First-principles data

Crystal  Symmetry  Case  Method  Remark  Result
HfZr2Ru3(10-10)  P-3m1  slab thickness = 7.9 Å  WC  -  E_vac − EF 3.23 eV
Nb3Mn8Si  P3m1  neutral Nb vacancy (V_Nb) (next to 12 Mn and 4 Nb), supercell of 36 atoms  DFT (r2SCAN)  doubtful  mean outward relaxation of the nearest neighbours around the defect -0.007 Å; largest atomic shift in the host crystal 0.126 Å
IrRh3(110)  Pmmm  slab thickness = 8.8 Å  HSEsol+SOC  doubtful  D(E) averaged from about 0.2 eV below to about 0.2 eV above EF 0.919 states/eV per atom
CsRbNp2Cu2S6  Amm2  -  hybrid DFT (HSE06)  doubtful  calculated band gap 2.15 eV
Rb2K2BeAs2  R-3m  -  PET-OMAD-S (machine-learned potential)  -  atomic volume 35.6 Å3/atom
IrCo5Ni(100)  I4mm  slab thickness = 6.3 Å  hybrid DFT (HSE06)  -  calculated band gap 0.00 eV
VPd2Zn(110)  P4/mmm  slab thickness = 3.9 Å  SevenNet-l3i5 (machine-learned potential)  -  surface energy σ 1.33 J/m^2
Ti3Ir2NiGaSi2  Amm2  -  DFT (r2SCAN)  -  ΔHf -0.82 eV atom⁻¹
LaY2Pd9  P4/mmm  Lu replacing Y (Lu_Y), 1 of 4 replaced  hybrid DFT (HSE06)  -  energy of substitution -0.07 eV
Ti5Ge3  P63/mcm  -  DFT (LDA)  -  D(E) averaged from about 0.4 eV below to about 0.4 eV above EF 0.790 states/eV per atom
body-centered cubic Sr  -  -  DFT-PBEsol  -  D(E) averaged from about 0.4 eV below to about 0.4 eV above EF 1.408 states/eV per atom
Zr2S3  P-31c  Ti replacing Zr (Ti_Zr) (site 2 of 3), 1 of 16 replaced  hybrid DFT (HSE06)  doubtful: it includes the strain energy of another functional's geometry  energy of substitution 0.38 eV
AgCu7  Fmmm  Zn replacing Ag (Zn_Ag), 1 of 4 replaced  DFT (r2SCAN)  -  energy of substitution -0.76 eV
Y2CoIr2Rh  C2/m  -  DFT-PBEsol  -  K0 190 GPa
InGa4P4Sb  Imm2  (100) surface, 6.0 Å film  r2SCAN+SOC  doubtful: it includes the strain energy of another functional's geometry  surface energy σ 0.74 J/m^2
Ba2V5O9  P4/mmm  S replacing O (S_O) (site 4 of 4), 1 of 18 replaced  r2SCAN+rVV10  -  energy of substitution 4.71 eV